First-principles data

[SevenNet-0 (machine-learned potential)] Rb2HOBr [P21/m]: energy of formation = -1.55 eV per atom
[vdW-DF] tetragonal InCuMg2S4 [I-42m]: energy of formation = -1.14 eV per atom
[SCAN+rVV10] Nb4Mo3Pt [Pmmm]: energy of formation = -0.31 eV per atom
[optB88-vdW] hexagonal Al3AuY3Si2 [P-62m]: energy of formation = -0.74 eV per atom